{"compound": "OH-terminated α-cristobalite SiO2(101) bearing 4.9 single Si–OH groups per square nanometer", "system": "C atom (in C2H6GaO3; bonded to 2 H, O and Ga) of the adsorbed product of the step O-GaMe2* + O3 → O-GaMe(CH2-OOOH)* (earlier: GaMe3 binds at O-H and loses Me as CH4), coverage 0.61 per nm²", "method": "r2SCAN on r2SCAN+rVV10 geometries", "remark": "the product may have lower forms", "ground-state Bader charge of C [e]": 0.07, "final-state partial charge on C from Bader analysis, including the charge of the core hole [e]": -0.69, "number of electrons gained by the adsorbate on core-hole formation from Bader analysis, which overestimates the charge transfer": 0.12}